In_Si at the a-Hf0.50Si0.50/Si contact (sample 3, plane 2, site 1, neighbours: 1 Hf, 4 Si) by PET-MAD (a learned potential, unrelaxed) => segregation energy from the bulk -0.652 eV
B_Si in the film at the a-Ti0.33(Si,Ge)0.67/Si0.5Ge0.5 interface (sample 2, site 6, neighbors: 6 Ti, 1 Ge, 1 Si) by r²SCAN (VASP, relaxed) => segregation energy from the bulk 0.252 eV, shift of the electron barrier -0.0287 eV, volume added by the dopant -1.25 Å³
C_Si at the a-Y0.33Si0.67/Si contact (sample 2, plane 1, site 3, neighbours: 2 Y, 3 Si) by r²SCAN (our DFT code, on VASP's structure) => segregation energy from the bulk -0.156 eV, shift of the electron barrier -0.192 eV
amorphous Ti0.50(Si,Ge)0.50 contact on Si0.5Ge0.5 (sample 9) with Sn in place of the plane-1 Si atom at site 2 (adjacent to 1 Ti, 2 Ge and 2 Si) by r²SCAN (our DFT code, on VASP's structure, spin orbit: False) => segregation energy from the bulk -0.355 eV, shift of the electron barrier 0.0635 eV
sample 13 of the S-doped a-Ti0.50Si0.50/Si contact (dopant on Si site 12 of the film, coordination shell of 7 Ti) by HSE06 + SOC => segregation energy from the bulk -2.88 eV, shift of the electron barrier 0.068 eV
Se for Si in the film (site 2, with 2 Ti, 3 Ge and 2 Si as neighbours) at a contact of amorphous Ti0.50(Si,Ge)0.50 on Si0.5Ge0.5, sample 1 by PET-MAD (a learned potential, unrelaxed) => segregation energy from the bulk -1.28 eV
S substituting for Ge in atomic layer 1 (site 7, coordinated by 3 Ti, 2 Ge and 1 Si) in wide sample 3 of the interface between Si0.5Ge0.5 and amorphous Ti0.50(Si,Ge)0.50 by HSE06 + SOC => segregation energy from the bulk -2.31 eV, shift of the electron barrier -0.0473 eV
substitutional Sb on Ge site 3 of plane 2, with 1 Ge and 3 Si nearest neighbors, in sample 1 of an amorphous Ti0.33(Si,Ge)0.67 contact to Si0.5Ge0.5 by r²SCAN (VASP, relaxed) => segregation energy from the bulk -0.622 eV, shift of the electron barrier -0.599 eV, volume added by the dopant 7.81 Å³
B for Si in plane 3 (site 1, with 4 Si as neighbours) at a contact of amorphous Ti0.50Si0.50 on Si, sample 26 by HSE06 + SOC => segregation energy from the bulk -1.20 eV, shift of the electron barrier 0.427 eV
a-Ti0.50Si0.50/Si (wide contact sample 3, dopant: As_Si, plane 5, site 3, NN: 4 Si) by r²SCAN (VASP, unrelaxed) => segregation energy from the bulk -0.27 eV, shift of the electron barrier -0.321 eV
Sb_Si at the a-Ni0.50Si0.50/Si contact (sample 4, plane 1, site 4, neighbours: 2 Ni, 2 Si) by r²SCAN (VASP, relaxed) => segregation energy from the bulk -1.08 eV, shift of the electron barrier -0.232 eV, volume added by the dopant 8.98 Å³
In-doped a-Ti0.50Si0.50/Si contact (sample 11, dopant on Si site 2 in plane 3, with 4 Si neighbors) by r²SCAN (VASP, relaxed, spin orbit: False) => segregation energy from the bulk -1.29 eV, shift of the electron barrier 0.250 eV, volume added by the dopant 3.96 Å³